Fe$_{4}$AlB$_{4}$ (space group No. 71), element: Al by r2SCAN meta-GGA -> specific surface energy of the easiest face in its most favourable termination 2.18 J/m², Φ (lowest-energy face, lowest-energy termination) 4.90 eV, aluminum share of the lowest-energy facet viewed down the surface normal 14 %
Pd9Zn9Si2 (space group I4mm) by r2SCAN meta-GGA -> specific surface energy of the easiest face in its most favourable termination 1.19 J/m²
HfW$_{8}$Al (space group No. 83), element: Al by r2SCAN meta-GGA -> specific surface energy of the easiest face in its most favourable termination 2.02 J/m², Φ (lowest-energy face, lowest-energy termination) 4.11 eV, aluminum share of the lowest-energy facet viewed down the surface normal 68 %
BaZr$_{2}$Al$_{2}$O (space group No. 123) by r2SCAN meta-GGA -> specific surface energy of the easiest face in its most favourable termination 0.11 J/m², Φ (lowest-energy face, lowest-energy termination) 2.08 eV
Sc$_{5}$GeS$_{5}$ (space group No. 12) by r2SCAN meta-GGA -> specific surface energy of the easiest face in its most favourable termination 0.62 J/m², Φ (lowest-energy face, lowest-energy termination) 3.74 eV
BaZnAl$_{4}$Si$_{2}$ (space group No. 123) by DFT (PBEsol) -> specific surface energy of the easiest face in its most favourable termination 0.56 J/m², Φ (lowest-energy face, lowest-energy termination) 1.78 eV
Ti$_{4}$C$_{3}$N (space group No. 221) by r2SCAN meta-GGA -> specific surface energy of the easiest face in its most favourable termination 1.61 J/m², Φ (lowest-energy face, lowest-energy termination) 3.62 eV
Zr5O4 (space group I4/m) by r2SCAN meta-GGA -> specific surface energy of the easiest face in its most favourable termination 1.07 J/m², Φ (lowest-energy face, lowest-energy termination) 2.97 eV